| Compound | Symmetry | Case | Theory | Result |
|---|---|---|---|---|
| BaGe₇P₁₂ | R3̄ | - | DFT (PBEsol) | formation energy -0.19 eV atom⁻¹ |
| Sc₃InAl₂N₆ | Amm2 | in the unit cell of Sc₃InGa₂N₆ | DFT (r2SCAN) | calculated band gap Eg 1.18 eV |